Computed values

With r2SCAN-D4//ωB97X-D3(BJ), we obtain for the gas-phase dissociative electron attachment e⁻ + SiMe2(NC4H8) → SiMe(NC4H8) + CH3⁻ (ligand: pyrrolidino) (remark: not checked against measurements) a 0 K thermochemical threshold energy of 2.23 eV. Calculations on the electron-induced heterolytic cleavage BHCl → BH⁺ + Cl⁻ in the gas phase with B2GP-PLYP-D3(BJ)//ωB97X-D3(BJ) (remark: not checked against measurements) yield a 0 K thermochemical threshold energy of 10.51 eV.